Computed values

Compound	Symmetry	Case	Method	Vacuum work function [eV]
(001)-oriented BaY3Ru surface	Pmma	film 19.9 angstroms in thickness	PBEsol	2.79
LaAg4Al2	-	thin (100)-oriented layer, approximately 10 Å thick, indexed in the ordered unit cell, with Cu on the outermost Ag sites	HSEsol	3.81